DFT results

DFT (PBEsol) gives InGa₅Sb₆ (Pmm2) a B_0 of 49 GPa.